Calculated properties

| formula | symmetry | method | volume [Å³ per atom] |
|---|---|---|---|
| AgPd5Ni3 | I4mm | DFT (r2SCAN) | 13.9 |
| MoAlBeO4 | Pnma | r²SCAN+U | 9.5 |
| NbFeCuLiO5 | C2 | DFT (r2SCAN) | 11.7 |
| Ni2NbHf | P4/nmm | DFT (r2SCAN) | 14.9 |
| AgRuO(PO4) | C2/c | r²SCAN+rVV10 | 11.4 |
| Ti2ZnGeS6 | Pna21 | r²SCAN+rVV10 | 19.4 |
| Mo4Sb2Te11 | R3 | optB86b-vdW | 30.0 |
| Fe2CsP4 | I4/mmm | DFT (PBEsol) | 17.5 |
| Ti4Hf3Na5Te14 | R-3m | DFT (r2SCAN) | 28.4 |
| In2AgY2 | Pmc21 | DFT (r2SCAN) | 25.3 |
| PdFe2Mn | P4/mmm | DFT (r2SCAN) | 13.3 |
| BaIn2Te4 | Cccm | r²SCAN+rVV10 | 37.9 |